Calculated properties

Crystal; Symmetry; Case; Functional; Remark; Isotropic hf interaction constant a of ⁶⁹Ga [MHz]; Dipolar hyperfine coupling T(⁶⁹Ga) (A∥ = A_iso + 2T) [MHz]
wurtzite GaN; P63mc; In on Ga's site next to Mn on Ga's site, charge +2, spin 1, about C1 symmetry, nucleus: Ga with 4 N at 1.92 to 2.03 Å, 3.19 Å from the atom with the most spin; PBEsol on HSE06 geometries; the isotropic part lacks core polarization; 24.3; 2.37
beta-Ga2O3; C2/m; Tc on Ga's site, charge +3, spin 1/2, on the Ga site with 4 O at a mean 1.84 Å, about Cs symmetry, nucleus: Ga with 6 O at 1.90 to 2.23 Å, 3.55 Å from the atom with the most spin, mean of 2 alike; HSE06; the isotropic part lacks core polarization; 20.8; 2.15
GaAs; -; B–vacancy defect pair (B_Ga–Vac_Ga), charge -2, spin 1/2, about Cs symmetry, nucleus: Ga with 4 As at 2.45 to 2.49 Å, 6.1 Å from the atom with the most spin, mean of 2 alike; r2SCAN on HSE06 geometries; "the isotropic part lacks core polarization; in a test radical the isotropic part was over 25% off the all-electron value"; 46.6; 5.99